First-principles data

Within SevenNet-0 (machine-learned potential), MgLiBi (F-43m, cubic) is found to have a frequency of the lowest Γ-point optical mode (negative values denote imaginary frequencies) of 103.4 cm-1.

zincblende aluminium nitride (under uniaxial strain of +0.75% in the [111] direction) was studied in PBE+D4, where its frequency of the lowest Γ-point optical mode (negative values denote imaginary frequencies) equals 649.4 cm-1, its mean high-frequency relative permittivity equals 4.584, its direction-averaged n(0) equals 2.141 and its birefringence Δn (n_e − n_o) equals 0.007. When unstrained AlN (P63mc) is measured, the refractive index is 2.15 (at 413.3 nm). When unstrained AlN (zinc blende, F-43m) is measured, the electronic permittivity is 4.2.

PbAl2HfO6 (I-42m) was studied in SevenNet-l3i5 (machine-learned potential), where its frequency of the lowest Γ-point optical mode (negative values denote imaginary frequencies) equals -216.3 cm-1.

D022 tantalum trialuminide (I4/mmm, tetragonal) was studied in vdW-DF-C09, where its frequency of the lowest Γ-point optical mode (negative values denote imaginary frequencies) equals 163.5 cm-1.